{"compound": "atomic Br adsorbed on Al/Sc-terminated Al3Sc(111) precovered with 12.1 N per nm²", "system": "1.16 nm² cell", "method": "rev-vdW-DF2", "remark": "the surface itself rearranges; the layer rearranges into a lower form than its reference; an adsorbed state may be short-lived; the layer has a lower arrangement that the search missed; may include a further rebuilding of the surface", "net Bader charge on the adsorbate [e]": -0.80, "work function change on adsorption [eV]": 0.31, "highest harmonic wavenumber of the adsorbate [cm-1]": 160}
{"compound": "C-doped t-HfO2 (P42/nmc, 3.12% C on cation sites)", "system": "stress-free, one quasi-random Hf31CO64 cell", "method": "DFT (LDA)", "remark": "not checked against measurements; the tetragonal cell is distorted, and is tetragonal only on average", "shortest edge of the pseudocubic cell [Å]": 5.003, "middle edge of the pseudocubic cell [Å]": 5.035, "longest edge of the pseudocubic cell [Å]": 5.125}
{"compound": "rocksalt-structured AlN with 4.17% of its cation sites taken by Zn and 4.17% by Si", "system": "stress-free, one quasi-random Al44Zn2Si2N48 cell", "method": "r2SCAN+rVV10", "effective coordination number of Al": 6.0, "mean bond length of Al [Å]": 2.018, "effective coordination number of Si": 6.0, "mean bond length of Si [Å]": 1.938, "effective coordination number of Zn": 6.0, "mean bond length of Zn [Å]": 2.115}
{"compound": "In-Ga-Zn oxide (amorphous, 2:1:2 metal atomic ratio)", "system": "Ga atom (bonded to 5 O; to 4 O without the defect; 3.66 Å from the defect) at an O vacancy (charge +2; the missing O was bonded to 2 In, 1 Ga and 1 Zn; nearest metals Zn at 1.9 Å, Ga at 2.0 Å, In at 2.4 Å, In at 2.6 Å and Ga at 3.3 Å)", "method": "LAK on r2SCAN geometries", "remark": "such values missed their lab check; a learned potential made the glass", "quadrupole coupling C_Q of ⁷¹Ga [MHz]": -19.6}
{"compound": "amorphous SiO2 with 4.1 OH per nm²", "system": "reaction [C4H12NSi]* + Mo(CO)6 → [C4H12NSi]Mo(CO)5* + CO at a full inhibitor layer of bis(dimethylamino)dimethylsilane (bound by SiMe2(NMe2)2 + H* → SiC4H12N* + C2H7N; 2.1 per nm²), 1.45 nm² cell", "method": "optB88-vdW//r2SCAN+rVV10", "remark": "not checked against measurements; one patch of a glass that a learned potential made; the slab has a lower form", "transition-state energy (relative to the separated reactants) [eV]": 0.89, "activation barrier (from the adsorbed state) [eV]": 1.66, "reaction energy (from the separated reactants to the adsorbed products) [eV]": 0.21, "reaction energy (from the separated reactants to the separated products) [eV]": 0.23}
{"compound": "Ce-doped polar orthorhombic ZrO2 (Pca2₁) with Ce on 3.12% of cation sites", "system": "stress-free, one quasi-random Zr31CeO64 cell, single domain, axis 1 the long one and 3 along the polarization as counted from fluorite", "method": "DFT-r2SCAN", "remark": "not checked against measurements", "elastic constant C11 [GPa]": 349, "elastic constant C22 [GPa]": 384, "elastic constant C33 [GPa]": 376, "elastic constant C23 [GPa]": 127, "elastic constant C13 [GPa]": 103, "elastic constant C12 [GPa]": 136}
{"compound": "In-Ga-Zn oxide (amorphous, 1:3:6 metal atomic ratio)", "system": "O atom (bonded to 1 In and 3 Zn at 2.01 to 2.33 Å), defect-free, quenched sample 4", "method": "DFT-r2SCAN", "remark": "such values missed their lab check; a learned potential made the glass", "quadrupole coupling C_Q of ¹⁷O [MHz]": 4.47, "field-gradient asymmetry η": 0.49}
{"compound": "isolated V⁰–In⁰ atom pair", "system": "lowest electronic state found, relative to the separate atoms", "method": "scalar-relativistic Hartree-Fock", "remark": "not checked against measurements", "interaction energy (0.25 Å apart) [eV]": 11483.2, "interaction energy (0.3 Å apart) [eV]": 7410.9, "interaction energy (0.35 Å apart) [eV]": 4990.4, "interaction energy (0.4 Å apart) [eV]": 3492.2, "interaction energy (0.45 Å apart) [eV]": 2524.3, "interaction energy (0.5 Å apart) [eV]": 1876.3}
{"compound": "pristine (0001) facet of alpha-Al2O3", "system": "band of the symmetric Si-C stretch of CH3 bonded to Si (mixed with the motion of the slab's own bonds; one mode per cell) at the reacting site after the step SiMe3(NMe2) → SiMe3* + NMe2*, 1.4 nm² cell", "method": "rev-vdW-DF2", "remark": "the product may have lower forms", "mean length of the stretching bonds [Å]": 1.875}
{"compound": "indium gallium zinc oxide", "space_group": "No. 10", "system": "Re replacing Ga, with its cations ordered, net spin 0 μB at charge +4 and 1 μB at charge +3", "method": "DFT-HSE06", "mass-weighted displacement ΔQ between the charge states (+4/+3) [amu^½ Å]": 2.60, "largest displacement of an atom between the charge states (+4/+3) [Å]": 0.12}
{"compound": "gas-phase dissociation BMe2(PH3)⁺ → BMe(PH3) + CH3⁺", "method": "ωB97M-V//ωB97X-D3(BJ)", "remark": "not checked against measurements; a ground state's spin is unsure", "dissociation energy at 0 K [eV]": 8.26}
{"compound": "the gas-phase dissociative electron attachment e⁻ + C2F5COF → C2F5 + FCO⁻ (much stretched)", "system": "parent molecule: pentafluoropropionyl fluoride", "method": "B2GP-PLYP-D3(BJ)//ωB97X-D3(BJ)", "remark": "not checked against measurements", "thermochemical threshold energy at 0 K [eV]": 1.28}
{"compound": "polar orthorhombic (Pca21) HfO2 with Y on 6.25% of the cation sites and Nb on 6.25% of the cation sites", "system": "stress-free, one quasi-random Hf28Y2Nb2O64 cell", "method": "DFT-PBEsol", "remark": "not checked against measurements", "Hill bulk modulus [GPa]": 213, "Hill shear modulus [GPa]": 109}
{"compound": "prereaction complex for the ligand exchange GaF3(g) + Si2H6(g) → GaHF2(g) + SiH3SiH2F(g)", "system": "singlet", "method": "ωB97M-V//ωB97X-D3(BJ)", "remark": "not checked against measurements", "enthalpy at 298 K relative to the separated reactants [kJ/mol]": -38.5}
{"compound": "reactant complex of the gas-phase ligand exchange Cu(Me-amd) + BH3 → CuH + BH2N(C(CH3)(NCH3))(CH3)", "system": "singlet; Me-amd: N,N'-dimethylacetamidinate", "method": "ωB97M-V//ωB97X-D3(BJ)", "remark": "not checked against measurements", "enthalpy at 298 K relative to the separated reactants [kJ/mol]": -110.4}
{"compound": "the reaction Al(CH3CH(CH3)O)* → Al* + CH3CH(CH3)O* on Al-terminated γ-TiAl(110)", "method": "harmonic transition-state theory on rev-vdW-DF2", "remark": "this method missed its lab check on barriers; the saddle has no imaginary mode on a rigid slab", "log10 of the forward rate constant in s⁻¹ (200 °C)": 4.3, "log10 of the forward rate constant in s⁻¹ (300 °C)": 5.6, "log10 of the forward rate constant in s⁻¹ (400 °C)": 6.6, "log10 of the backward rate constant in s⁻¹ (300 °C, per site at unit coverages)": 9.4}